First-principles data

HSE12 run on rhombohedral CsRb2RhF6 (space group R-3, #148) (remark: doubtful: it includes the strain energy of another functional's geometry) finished: energy of mixing from Cs3RhF6 and Rb3RhF6 in the R-3 structure = 14.83 meV/atom